| Formula | Space group | Case | Theory | Remark | Result |
|---|---|---|---|---|---|
| rhombohedral Al₇As₄P₃ | R3m, no. 160 | neutral As-on-Al antisite (site 1 of 7), calculated in a cell of 42 atoms | HSE12s | - | computed widest band gap in the vicinity of the Fermi level 0.809 eV; computed E_gap (HOMO-LUMO) 0.497 eV |
| rhombohedral AgCl₆InLi₂ | R3, no. 146 | Hg substitutional on In, 1/4 substitution | PBE0 | - | computed widest band gap in the vicinity of the Fermi level 3.113 eV; computed E_gap (HOMO-LUMO) 0.000 eV; cell spin magnetic moment 1 μB; maximum site-projected spin moment 0.126 μB |
| tetragonal ClKMoO₅P | P4/nmm, no. 129 | - | HISS | doubtful | computed widest band gap in the vicinity of the Fermi level 3.653 eV |
| tetragonal Fe₅Sb₄ | I4/m, no. 87 | - | SOGGA | - | net magnetic moment μ 0.83 μB/atom |
| hexagonal GaHfPd | P-62c, no. 190 | - | r2SCAN meta-GGA | - | density of electronic states g(E) within roughly 0.4 eV on either side of the Fermi level 0.369 states/eV per atom |
| hexagonal PtZnZr | P-62m, no. 189 | - | DFT (PBEsol) | - | volume 17.0 A^3/atom |
| MnFe2Ga | Fm-3m | (110) surface, 7.9 Å film | DFT (PBEsol) | not the ground state | density of electronic states g(E) within roughly 0.2 eV on either side of the Fermi level 1.235 states/eV per atom; spin polarization ratio near the Fermi energy 8.28 %; maximum site-projected spin moment 2.135 μB |
| TiNiCu2 | P4/nmm | (001) surface, 10.4 Å film | TM | - | work function Φ 4.77 eV |
| C14 Co₂Ta | - | Zr substitutional on Co (site 1 of 2), 1/24 substitution | HSE12s | - | density of electronic states g(E) within roughly 0.4 eV on either side of the Fermi level 0.449 states/eV per atom; spin polarization ratio near the Fermi energy 18.37 %; cell spin magnetic moment 53.82 μB; maximum site-projected spin moment 2.454 μB |
| rhombohedral CaIn₈La₃ | R3m, no. 160 | - | r2SCAN meta-GGA | - | density of electronic states g(E) within roughly 0.4 eV on either side of the Fermi level 0.555 states/eV per atom |
| monoclinic C₃Ta₂Y₂ | C2/m, no. 12 | (001) facet, 5.4-Å-thick slab | HSE12s | - | computed band gap 0.00 eV |
| tetragonal InNi₂Sc₂ | P4/mbm, no. 127 | (100) facet, 10.6-Å-thick slab | DFT-LDA | - | computed band gap 0.00 eV |
| hexagonal OSc₂Zr | P6₃/mmc, no. 194 | (11-20) facet, 6.3-Å-thick slab | DFT (PBEsol) | - | computed band gap 0.00 eV |
| monoclinic AuCuF₆ | P2₁/c, no. 14 | - | DFT (PBEsol) | doubtful: the gap is so narrow that the bands may be crossed or inverted | computed minimum direct energy gap 0.351 eV |
| orthorhombic Al₄AuBa₂Pt | Amm2, no. 38 | (010) facet, 6.4-Å-thick slab | HSE06 hybrid DFT | doubtful: it includes the strain energy of another functional's geometry | surface energy per unit area 0.98 J/m² |
| hexagonal LaNiP₂Sc | P6₃mc, no. 186 | (10-10) facet, 3.5-Å-thick slab | HISS+SOC | doubtful: this k-mesh is coarse for a metal | ionization energy 2.85 eV |